Computed values

With hybrid DFT (HSE06), we obtain for Ag3In4Sn (space group P3m1, #156) (remark: doubtful) an average DOS within approximately ±0.4 eV of the Fermi level of 0.326 states/eV per atom.
Calculations on an Au dopant on a Mg site in Mg2ZrO4 (space group I41/amd, #141) (site fraction 1/8) with DD-r2SCANH yield a theoretical HOMO-LUMO gap of 3.207 eV, a total spin magnetic moment of the cell of 1 μ_B and a largest atomic spin magnetic moment of 0.593 μ_B.
With DFT (r2SCAN), we obtain for a neutral Hf vacancy in ScHfCuGa (space group F-43m) (32-atom cell) (remark: doubtful) an average DOS within approximately ±0.4 eV of the Fermi level of 0.620 states/eV per atom, a total spin magnetic moment of the cell of 4.893 μ_B and a largest atomic spin magnetic moment of 0.341 μ_B.
With optB88-vdW, we obtain for Y3Cu3Al2In (space group Amm2, #38) (remark: doubtful: it includes the strain energy of another functional's geometry) a mixing enthalpy with respect to P-62m YCuIn and P-62m YCuAl of 1.261 meV atom⁻¹.
Calculations on a neutral Ni vacancy in Mo2RhNi (space group Pmmm) (32-atom cell) with DFT (r2SCAN) yield an average DOS within approximately ±0.4 eV of the Fermi level of 0.735 states/eV per atom.
Calculations on a La dopant on a Hf site (site 1 of 2) in Hf2GeSiO8 (space group C2, #5) (site fraction 1/4) with DFT (r2SCAN) yield a total spin magnetic moment of the cell of 1 μ_B and a largest atomic spin magnetic moment of 0.209 μ_B.
Calculations on HfFe6Sn6 (space group P6/mmm) with DFT (r2SCAN) (remark: not the ground state) yield a net spin moment of 1.18 μ_B/atom.
With DFT-PBEsol, we obtain for KNaMnH6 (space group F-43m, #216) an aggregate shear-wave velocity VS of 2.279 km s⁻¹ and a θD from elastic constants of 323.5 K.
Calculations on WCoNi2 (100) (space group I4/mmm, #139) (5.2 Å thin film) with hybrid DFT (HSE06) (remark: doubtful: the cells may be in different spin or electronic states, so their differences needn't come from the stated change) yield an average DOS within approximately ±0.2 eV of the Fermi level of 0.332 states/eV per atom.
With DFT (r2SCAN), we obtain for the (311) surface of Ni3Si (space group Pm-3m) (7.3 Å film) an E_vac − EF of 4.69 eV.
Calculations on a slab cut parallel to the (100) plane of HfGeTe (around 10 angstroms thick, outermost germanium swapped out for tin) with DFT-PBEsol yield an E_vac − EF of 4.30 eV.
Calculations on Ag3ZnIn3 (0001) (space group P63/mmc, #194) (8.9 Å thin film) with hybrid DFT (HSE06) yield an E_vac − EF of 4.12 eV.
With DFT (r2SCAN), we obtain for TiCuAl (space group P-6m2, #187) a formation energy from the elements of -0.32 eV/atom.
With DFT-PBEsol, we obtain for Ba substituting for Cs in CsFeF4 (space group Pbcm) (1 in 4) (remark: not the ground state) a substitution energy of -3.23 eV.
With DFT-PBEsol, we obtain for the (110) surface of NbAu (space group P4/mmm) (8.0 Å film) an E_vac − EF of 4.43 eV.
With hybrid DFT (HSE06), we obtain for the (100) surface plane of magnesium selenite (MgSeO3) (space group Pnma, #62) (8.8 Å thin film) an E_vac − E_VBM of 7.50 eV.